First-principles data

With DFT (r2SCAN), we obtain for Na₅Bi₂H (Amm2, orthorhombic) a density of 4.01 g/cm³ and a decomposition energy ΔE_d (compound minus competing phases) of 60 meV per atom.